Computed values

- Nb2W3Mo2(100) surface (C2/m), 4.9 Å film: GGA-PBE density of electronic states g(E) within roughly 0.2 eV on either side of the Fermi level 1.361 states/eV per atom
- Pd4Co2Si3(010) surface (Amm2), 5.2 Å film: GGA-PBEsol density of electronic states g(E) within roughly 0.2 eV on either side of the Fermi level 0.708 states/eV per atom, spin polarisation in the vicinity of the Fermi level -55.36 %, largest local spin magnetic moment μ_spin 0.855 Bohr magnetons
- Sn3Ge6Se4S2Te3 (Cm): GGA-PBE V/N 26.4 Å3/atom
- Na4SiGeSO5 (Cm): SevenNet-l3i5 (machine-learned potential) B0 46 GPa